| crystal | symmetry | case | functional | remark | result |
|---|---|---|---|---|---|
| Cs$_{2}$PtP$_{2}$ (cesium platinum phosphide) | Cmcm | Va$_\text{Cs}^{0}$ (14-fold site), 30 atoms per supercell, pure elements as reference | PBEsol | - | defect formation enthalpy ΔH$_{f}$ 1.43 eV |
| Rh-Pt compound RhPt$_{4}$ | R-3m | Ir$_\text{Pt}$ (next to 12 Pt), site fraction 1/28 | r2SCAN+D3(BJ)-ATM | - | substitutional energy 0.31 eV |
| Co-Ni-Cu compound Co$_{3}$Ni$_{3}$Cu | P6$_{3}$/m | (10-10) slab, 11.3 Å thick layer | PBEsol | - | work function φ 4.70 eV |
| BaIrGeO6 | P312 | - | PBEsol | not the ground state | density of states within about 0.2 eV of the Fermi energy 0.638 states/eV per atom; spin polarization ratio near the Fermi energy 34.53 %; maximum atom-resolved spin moment 0.715 μ_B |